| Compound | Space group | Theory | Energy relative to the P31c phase [meV atom⁻¹] |
|---|---|---|---|
| β-Si3N4 | P63/m | PET-OMAD-S (machine-learned potential) | 2.98 |